LDA predicts that tetragonal MnNi4 (space group I4/m) (remark: doubtful) has a polycrystalline transverse sound velocity of 3.516 km/s and a Debye temperature (elastic) of 541.2 K.
r2SCAN predicts that tetragonal NbIr8 (space group I4/mmm) has a DOS near EF (about ±0.2 eV) of 0.818 states/eV per atom.
BLYP+D3 gives delafossite silver indium oxide (space group R-3m) (+1.2% shear, axes [11-20] and [0001]) a conduction-band effective mass of 0.28 mₑ.
vdW-DF-C09 predicts that tetragonal Ti5In4 (space group I4/mmm) (remark: doubtful: it includes the strain energy of another functional's geometry) has an enthalpy of formation of -0.12 eV per atom.
r2SCAN gives Cs2NaSbO4 (space group I-4) (at 2 GPa) an atomic volume of 20.5 Å³ per atom.
optPBE-vdW gives monoclinic palladium diselenide (PdSe2) (space group P21/c) (biaxially strained by -3% in the (010) plane, cell otherwise fixed) a strain energy of 14.26 meV atom⁻¹ and a mean in-plane stress σ∥ (positive = tensile) of -3.409 GPa.
r2SCAN gives tetragonal Sc5Ag4Al (space group P4/mmm) a bulk modulus K of 87 GPa.
HSE06 gives orthorhombic NbMoCu3Al3 (space group Pmm2) a DOS near EF (about ±0.2 eV) of 0.334 states/eV per atom.
GW (G0W0 from r2SCAN) predicts that orthorhombic SnSeTe (space group I212121) has a computed smallest valence-to-conduction band gap at the same k-point of 2.283 eV and a median optical transition energy E_med of 5.244 eV.
mBJ gives Sr2Lu2O5 (space group P4/mmm) a computed smallest valence-to-conduction band gap at the same k-point of 3.893 eV.
WC predicts that monoclinic Ga2Al2NP3 (space group Cm) (biaxial ε∥ = +1%, (100) plane) has a computed E_gap of 0.41 eV.
r2SCAN predicts that Ti3Co3RuAl (space group C2221) has an atomic volume of 13.2 Å³ per atom.
HSEsol gives trigonal zirconium(IV) molybdate (ZrMo2O8) (space group P-3m1) a computed smallest valence-to-conduction band gap at the same k-point of 4.618 eV.
PBEsol gives KCoGaF6 (space group P312) an enthalpy of formation of -2.37 eV per atom.
r2SCAN gives monoclinic AlGa3Se4Te2 (space group Cm) a harmonic mean of the directional hole effective masses of 0.830 mₑ.
WC gives a sheet of niobium(IV) sulfide (NbS2) (+1% in-plane uniaxial strain perpendicular to the shortest lattice vector) a computed E_gap of 0.00 eV.
WC predicts that Nb2TaAl (space group P4/mmm) has a lowest ω_opt(Γ) (< 0 if imaginary) of 146.0 cm^-1.
PBEsol gives tetragonal B2Al3N4P (space group I-4m2) an atomic volume of 9.8 Å³ per atom.
r2SCAN gives orthorhombic URuB4 (space group Cmmm) a DOS near EF (about ±0.4 eV) of 0.831 states/eV per atom.
r2SCAN predicts that Cu2CdGeS2Te2 (space group Ama2) (+2.4% biaxial strain in the (100) plane, other dimensions held) has a mean nearest-neighbour distance of 2.461 Å, a shortest Ge–neighbor distance in the first coordination shell of 2.354 Å and a maximum first-shell bond length around germanium of 2.642 Å.
LDA predicts that orthorhombic InB3N2As2 (space group Pmm2) (remark: doubtful: it relaxed to a cell whose proportions differ from the given one's by over 8%) has an atomic volume of 14.4 Å³ per atom.
PBEsol gives ScAuSn5 (space group P4/mmm) a computed E_gap of 0.00 eV.
PBEsol+DMFT predicts that tetragonal HfTiGe (space group P4/nmm) (biaxial ε∥ = +3%, (110) plane) has a long-time d-shell moment in the paramagnet (maximum over sites) of 0.263 μ_B, a largest equal-time local magnetic moment of any d shell of 1.661 μ_B and a m*/m_band of 1.216.
rSCAN predicts that trigonal LaLuGeN2O2 (space group P3m1) (remark: doubtful: it includes the strain energy of another functional's geometry) has an enthalpy of formation of -1.86 eV per atom.
r2SCAN predicts that tetragonal CdZn2HgTe4 (space group I-4) has an enthalpy of formation of -0.47 eV per atom.
BEEF-vdW gives rhombohedral In4GaP4Bi (space group R3m) (remark: doubtful: it includes the strain energy of another functional's geometry) an enthalpy of formation of -0.14 eV per atom.
BEEF-vdW predicts that tetragonal TiMnAu6 (space group P4/mmm) has a computed E_gap of 0.00 eV.
SCAN predicts that tetragonal ZrTi2W (space group P4/mmm) has an atomic volume of 17.9 Å³ per atom.
PBEsol gives LaCo2B2 (space group I4/mmm) (on the lattice of LaTi2B2) a DOS near EF (about ±0.2 eV) of 0.808 states/eV per atom.
PET-OMat-S (machine-learned potential) gives tetragonal LaCoGeN (space group P4/nmm) a lowest ω_opt(Γ) (< 0 if imaginary) of 94.74 cm^-1.
r2SCAN gives orthorhombic Sc3InGaN5 (space group Imm2) (biaxial ε∥ = -3%, (001) plane) an atomic volume of 10.9 Å³ per atom.
MACE-MPA-0 (machine-learned potential) gives orthorhombic Li5NBr2 (space group Immm) (biaxial ε∥ = -1.5%, (001) plane) a strain energy of 1.619 meV atom⁻¹ and a mean in-plane stress σ∥ (positive = tensile) of -1.010 GPa.